Calculated properties

[DFT (PBEsol)] H at the Σ11 (113)[1-10] STGB in fcc Rh, 1.19 solute atoms per nm² (remark: the same calculation in r2SCAN missed its lab check): segregation energy from its most stable site in bulk Rh (negative if bound) (most stable site) = -0.18 eV